MACE-MPA-0 (machine-learned potential) predicts that Zr₂FePt₃ (space group R3̄m) has a shear modulus (Hill average) of 85.99 GPa, a Young's modulus (Hill average) of 225.4 GPa, an elastic constant C11 of 344.2 GPa, an elastic constant C12 of 141.0 GPa, an elastic constant C13 of 124.0 GPa and an elastic constant C33 of 320.8 GPa.

PBE0 gives AuAsSSe (space group R3m) (at 3 GPa) a theoretical band gap of 1.52 eV.

rSCAN gives BAlN2 (space group P-6m2) a mean electron mass of 0.50 m_e.

r2SCAN predicts that GeSi₂O₆ (space group C222) (under 6 GPa) has a volume of 14.0 Å³/atom.

TPSS gives MoPt (space group P3̄m1) (using the MoRu cell parameters) a density of states within about 0.2 eV of the Fermi level of 1.089 states/eV per atom.

PBE gives In₃AlSb₂P₂ (space group Amm2) (remark: doubtful) a shear modulus (Hill average) of 25.15 GPa, a Young's modulus (Hill average) of 64.46 GPa, a Poisson's ratio (Hill average) of 0.282, a Vickers hardness (empirical estimate) of 3.797 GPa, a longitudinal speed of sound in a polycrystal of 4.173 km/s and a transverse speed of sound in a polycrystal of 2.301 km/s.

MACE-MPA-0 (machine-learned potential) predicts that FeCo₃ (space group P4/mmm) (+1% equibiaxial strain in (001)) (remark: doubtful: it relaxed to a cell whose proportions differ from the given one's by over 8%) has a volume of 11.4 Å³/atom.

PBE predicts that NbW₂ (space group I4/mmm) (-0.8% equibiaxial strain in (001)) has a density of states within about 0.2 eV of the Fermi level of 0.413 states/eV per atom, an energy relative to the unstrained cell of 3.309 meV/atom and a mean in-plane stress, positive in tension of -3.823 GPa.

HSE06 gives PbCdS₂ (space group P3m1) (under 2 GPa) a theoretical smallest direct gap of 2.564 eV.

PBE+D3(BJ) predicts that Janus PtSSe (P3m1 ordering, 50% unlike pairs) has a density of states within about 0.4 eV of the Fermi level of 0.185 states/eV per atom and an energy relative to the P-3m1 order with 25% unlike pairs of -11.11 meV/atom.

PBEsol gives ordered Ga₀.₅Al₀.₅As (space group P3m1) (+0.75% equibiaxial strain in (0001)) a mean electron mass of 0.07 m_e.

PBE+D4 gives dimagnesium silicate (space group Fd3̄m) (remark: doubtful: it includes the strain energy of another functional's geometry) an energy of formation of -2.76 eV/atom. As measured, it has a formation enthalpy of -512 kcal/mol (spinel, 298 K).